First-principles data

crystal & symmetry & functional & result \\
\hline
Au$_6$ScZn$_5$ & Cmmm, No. 65 & r2SCAN & unscreened Drude plasma energy 5.91 eV; smallest principal value of unscreened ħω_p 5.26 eV; lowest plasmon energy 11.51 eV; Q$_{LSP}$ (−ε′/ε″) at 633 nm 0.83; absorptance averaged over the solar spectrum in the opaque limit 25 %; luminous transmittance of a 10 nm thick film 19 % \\
I$_{12}$IrLa$_7$ & R-3, No. 148 & r2SCAN+rVV10 & calculated minimum direct band gap 0.11 eV; calculated E$_g$ (with SOC) 0.12 eV \\